DFT results

With LDA, we obtain for zinc germanium dinitride (P3m1, no. 156) (on the lattice of ZnSiN2) a min. optical phonon freq. at Γ (imag. as negative) of 113.9 1/cm.
Calculations on ordered Ba₀.₅Ca₀.₅SnO₃ (P4mm, no. 99) with MACE-MPA-0 (machine-learned potential) yield a min. optical phonon freq. at Γ (imag. as negative) of -56.61 1/cm.
With MACE-MPA-0 (machine-learned potential), we obtain for ScSbSe₃ (Immm, no. 71) (remark: doubtful: it relaxed to a cell whose proportions differ from the given one's by over 8%) a min. optical phonon freq. at Γ (imag. as negative) of -92.43 1/cm.
With PBEsol, we obtain for In₃AsSb₂ (Imm2, no. 44) a min. optical phonon freq. at Γ (imag. as negative) of 38.45 1/cm.
With PBE, we obtain for Cs₂CuYBr₆ (Fm-3m, no. 225) a min. optical phonon freq. at Γ (imag. as negative) of 22.07 1/cm.
With MACE-MPA-0 (machine-learned potential), we obtain for ordered Sn₀.₅Ge₀.₅Te (R-3m, no. 166) (+2.4% biaxial strain in the (0001) plane) a min. optical phonon freq. at Γ (imag. as negative) of -59.70 1/cm.
With SevenNet-0 (machine-learned potential), we obtain for Hg2SeTe (P3m1) (+1% uniaxial strain along [11-20]) a min. optical phonon freq. at Γ (imag. as negative) of 17.29 1/cm.
With PET-OMAD-S (machine-learned potential), we obtain for BeGeBi₂ (P3m1, no. 156) a min. optical phonon freq. at Γ (imag. as negative) of 29.94 1/cm.
With LDA, we obtain for zirconium silicon telluride (P4/nmm, no. 129) (remark: doubtful: it relaxed to a cell whose proportions differ from the given one's by over 8%) a min. optical phonon freq. at Γ (imag. as negative) of 83.69 1/cm.
With SevenNet-0 (machine-learned potential), we obtain for ScTaO4 (P-4m2) a min. optical phonon freq. at Γ (imag. as negative) of -124.6 1/cm.
With MACE-MPA-0 (machine-learned potential), we obtain for Sr2RuNbO6 (P4/mmm) a min. optical phonon freq. at Γ (imag. as negative) of -114.6 1/cm.
With CHGNet 0.3.0 (machine-learned potential), we obtain for ordered ZnS₀.₇₅Se₀.₂₅ (P3m1, no. 156) (at 1.5 GPa) a min. optical phonon freq. at Γ (imag. as negative) of 40.09 1/cm.
Calculations on TlGaPAs (Pmm2, no. 25) with LDA yield a min. optical phonon freq. at Γ (imag. as negative) of 50.10 1/cm.
With PBEsol, we obtain for ordered Sn₀.₂₅Si₀.₇₅C (P-43m, no. 215) (+1% biaxial strain in the (111) plane, other dimensions held) a min. optical phonon freq. at Γ (imag. as negative) of 216.7 1/cm, an average ε∞ of 8.083 and a n_avg (long-wavelength limit, mean over directions) of 2.843.
Calculations on NbSeF2 (P4/mmm) with SevenNet-l3i5 (machine-learned potential) yield a min. optical phonon freq. at Γ (imag. as negative) of 70.79 1/cm.
Calculations on KAlTe₂ (I4/mcm, no. 140) (-1% biaxial strain in the (001) plane) with PBEsol yield a min. optical phonon freq. at Γ (imag. as negative) of 61.12 1/cm, an average ε∞ of 6.787 and a n_avg (long-wavelength limit, mean over directions) of 2.605.
With PBE+D3(BJ), we obtain for NaAgSe (P4/nmm, no. 129) a min. optical phonon freq. at Γ (imag. as negative) of 44.36 1/cm.
Calculations on ZrSSe (P-3m1, no. 164) with PBE+D3(BJ) yield a min. optical phonon freq. at Γ (imag. as negative) of 30.90 1/cm.
With SevenNet-l3i5 (machine-learned potential), we obtain for LiNbCl6 (R-3) a min. optical phonon freq. at Γ (imag. as negative) of 55.17 1/cm.
With SevenNet-l3i5 (machine-learned potential), we obtain for cubic tungstia (+1.6% uniaxial strain along [001], other dimensions held) a min. optical phonon freq. at Γ (imag. as negative) of -228.1 1/cm.
Calculations on B5NP4 (R3m) with GFN1-xTB (tight binding) yield a min. optical phonon freq. at Γ (imag. as negative) of 140.9 1/cm.
With PET-OMat-S (machine-learned potential), we obtain for InBNAs (R3m, no. 160) a min. optical phonon freq. at Γ (imag. as negative) of 96.77 1/cm.
With PBEsol, we obtain for defect chalcopyrite cadmium indium telluride (-0.8% uniaxial strain along [001]) a min. optical phonon freq. at Γ (imag. as negative) of 45.24 1/cm.
With PET-OMAD-S (machine-learned potential), we obtain for rock-salt LaP (Fm-3m) (+3% biaxial strain in the (001) plane) a min. optical phonon freq. at Γ (imag. as negative) of 98.31 1/cm.
Calculations on SrTiI₂ (P-3m1, no. 164) with SevenNet-l3i5 (machine-learned potential) yield a min. optical phonon freq. at Γ (imag. as negative) of 59.86 1/cm.
Calculations on YSc4GaN6 (P4mm) with MACE-MPA-0 (machine-learned potential) yield a min. optical phonon freq. at Γ (imag. as negative) of -197.5 1/cm.
Calculations on Sr₂AgGaO₄ (P4/mmm, no. 123) with MACE-MPA-0 (machine-learned potential) yield a min. optical phonon freq. at Γ (imag. as negative) of 56.80 1/cm.
Calculations on NbRu (P4/mmm, no. 123) (+1% uniaxial strain along [110]) with PBEsol yield a min. optical phonon freq. at Γ (imag. as negative) of 138.5 1/cm.
With PET-OMat-S+D3(BJ) (machine-learned potential), we obtain for PbTiI₆ (R3, no. 146) a min. optical phonon freq. at Γ (imag. as negative) of 27.78 1/cm.
Calculations on Rb₂PdF₆ (Fm-3m, no. 225) with PBEsol yield a min. optical phonon freq. at Γ (imag. as negative) of 56.44 1/cm.
Calculations on CuAu-type Ga₀.₅In₀.₅P with PBEsol yield a min. optical phonon freq. at Γ (imag. as negative) of 78.49 1/cm.
Calculations on Zr₂MoNb₂N₅ (R3m, no. 160) with PET-OMAD-S (machine-learned potential) yield a min. optical phonon freq. at Γ (imag. as negative) of 84.08 1/cm.